We ran HISS+SOC on an Al-on-In substitution (AlIn) (next to 4 Po) in In2AgPo3At in P1 (site fraction 1/8) (remark: doubtful) and found that its calculated ε(lowest unoccupied) − ε(highest occupied) is 0.165 eV.
We ran HSE06 hybrid DFT on Fe substituting for Ni in MgCeNi4 in F-43m (1 in 32) (remark: doubtful: the moment doesn't fit the electron count, so bands are partly filled on this k-mesh) and found that its calculated ε(lowest unoccupied) − ε(highest occupied) is 0.000 eV, its net spin magnetization integrated over the cell is 5.247 μ_B and its maximum local spin moment is 3.048 μ_B.
We ran r²SCAN+D3(BJ)-ATM on a Sn-on-Bi substitution (SnBi) in Ba2SrNBi in P2/m (site fraction 1/6) and found that its calculated ε(lowest unoccupied) − ε(highest occupied) is 0.000 eV.
We ran HSE06 hybrid DFT on a Cu-on-Zn substitution (CuZn) in zinc metasilicate (ZnSiO3) in Ibam (site fraction 1/8) and found that its calculated ε(lowest unoccupied) − ε(highest occupied) is 4.234 eV, its net spin magnetization integrated over the cell is 1 μ_B and its maximum local spin moment is 0.783 μ_B.
We ran AM05 on an Ag-on-Zn substitution (AgZn) (site 2 of 2) in Zn3Mg4O7 in I4/mmm (doped with 16.7% silver) and found that its calculated ε(lowest unoccupied) − ε(highest occupied) is 0.000 eV.
When a neutral vacant In site (VIn) (site 6 of 6) in In6N3PAs2 in Cm (36-atom simulation cell) is calculated with DFT (PBEsol), the calculated ε(lowest unoccupied) − ε(highest occupied) is 0.000 eV.
We ran r²SCAN+SOC on an As-on-S substitution (AsS) (site 3 of 3) in PtZrS3Te in P3m1 (doped with 8.33% arsenic) and found that its calculated ε(lowest unoccupied) − ε(highest occupied) is 0.000 eV.
We ran B3LYP on a Pt-on-Au substitution (PtAu) (site 1 of 3) in Au3ScO6 in P-1 (site fraction 1/9) and found that its calculated ε(lowest unoccupied) − ε(highest occupied) is 1.771 eV, its net spin magnetization integrated over the cell is 1 μ_B and its maximum local spin moment is 0.449 μ_B.
When neutral antisite Ga on the Sb sublattice (GaSb) in ordered GaAs0.8Sb0.2 in I-4 (40-atom simulation cell) is calculated with DFT (PBEsol), the calculated ε(lowest unoccupied) − ε(highest occupied) is 0.000 eV.
We ran rev-vdW-DF2 on a Se-on-As substitution (SeAs) (next to 3 Ag) in CuAgSr2As2 in P-6m2 (site fraction 1/24) and found that its calculated ε(lowest unoccupied) − ε(highest occupied) is 0.000 eV.
When Cu substituting for Ca in CaInAlF6 in P312 (1 in 6) is calculated with HSE06 hybrid DFT, the calculated ε(lowest unoccupied) − ε(highest occupied) is 3.101 eV, the net spin magnetization integrated over the cell is 1 μ_B and the maximum local spin moment is 0.844 μ_B.
When C substituting for N (site 1 of 3) in InGa3Al2N6 in C2 (1 in 18) is calculated with HSE06 hybrid DFT, the calculated ε(lowest unoccupied) − ε(highest occupied) is 1.402 eV, the net spin magnetization integrated over the cell is 1 μ_B and the maximum local spin moment is 0.403 μ_B.
When CoAsO4 in Pnc2 is calculated with DFT-LDA, the calculated ε(lowest unoccupied) − ε(highest occupied) is 0.135 eV.
We ran r2SCAN meta-GGA on CdFeC2O6 in R-3 and found that its calculated ε(lowest unoccupied) − ε(highest occupied) is 0.000 eV.
We ran M06 on neutral interstitial Cd (Cd_i) in ordered Mg0.25Cd0.5Hg0.25Te in I-42m (40-atom simulation cell) and found that its calculated ε(lowest unoccupied) − ε(highest occupied) is 1.170 eV.
When TeAs2 in P-3m1 is calculated with rev-vdW-DF2, the calculated ε(lowest unoccupied) − ε(highest occupied) is 0.000 eV.
When Ba substituting for Ca in CaV2O5 in P21/m (1 in 4) is calculated with HSE06 hybrid DFT, the calculated ε(lowest unoccupied) − ε(highest occupied) is 3.318 eV, the net spin magnetization integrated over the cell is 0.000 μ_B and the maximum local spin moment is 0.777 μ_B.
We ran HISS on Pt substituting for Zn in wurtzite ZnS in P63mc (1 in 18) and found that its calculated ε(lowest unoccupied) − ε(highest occupied) is 1.883 eV, its net spin magnetization integrated over the cell is 2 μ_B and its maximum local spin moment is 1.075 μ_B.
When a Nb-on-W substitution (NbW) in WCo2Si3 in P-4m2 (site fraction 1/4) is calculated with vdW-DF3-opt1, the calculated ε(lowest unoccupied) − ε(highest occupied) is 0.000 eV.
When sulphotsumoite (Bi3Te2S) is calculated with HSEsol, the calculated ε(lowest unoccupied) − ε(highest occupied) is 0.039 eV.
We ran DFT (PBEsol) on a Sn-on-Ta substitution (SnTa) in tantalum monophosphide (TaP) in I41md (site fraction 1/18) and found that its calculated ε(lowest unoccupied) − ε(highest occupied) is 0.000 eV.
We ran MS-B86bl on Mo substituting for Sb (site 4 of 4) in Sb4Te3 in C2/m (1 in 24) and found that its calculated ε(lowest unoccupied) − ε(highest occupied) is 0.000 eV.
When VKS2O8 in R-3 is calculated with LDA+U, the calculated ε(lowest unoccupied) − ε(highest occupied) is 1.725 eV.
When a neutral P-on-In antisite in InGa3P4 in P-4m2 (32-atom cell) is calculated with PBE0+SOC, the calculated ε(lowest unoccupied) − ε(highest occupied) is 1.240 eV.